Calculated properties

Formula; Symmetry; Method; Remark; DOS near E_F (about ±0.4 eV) [states/eV per atom]
ZrPt6Si4; P-6m2, #187; DFT-PBEsol; doubtful: the average over energy may be far from the value at the Fermi level itself, and can even change the other way; 0.356